| crystal | symmetry | case | theory | result |
|---|---|---|---|---|
| Mg2Ni3O8 | C2/m | Fe on Ni's site | r²SCAN, against HSE06's band edges | donor transition level below the conduction band minimum 1.23 eV; deepest defect energy level (above the VBM or below the CBM, whichever is closer) 1.23 eV; defect-related photoluminescence (PL) peak energy 1.21 eV; classical carrier capture barrier ΔEb 2.10 eV |
| Sr₄HfO₆ | R3̄c | Ni in an interstitial position | r²SCAN, against HSE06's band edges | donor transition level below the conduction band minimum 2.32 eV; deepest defect energy level (above the VBM or below the CBM, whichever is closer) 2.32 eV |
| alumotantite (aluminum tantalate) | - | Fe in an interstitial position | r²SCAN, against HSE06's band edges | donor transition level below the conduction band minimum 1.09 eV; deepest defect energy level (above the VBM or below the CBM, whichever is closer) 2.20 eV |
| ZnIn2SnP4 | I-42m | Bi on Sn's site | r²SCAN, against HSE06's band edges | donor transition level below the conduction band minimum 0.84 eV; acceptor ionisation energy (EA − EV) 1.15 eV; deepest defect energy level (above the VBM or below the CBM, whichever is closer) 0.62 eV; defect-related photoluminescence (PL) peak energy 0.64 eV; classical carrier capture barrier ΔEb 0.52 eV |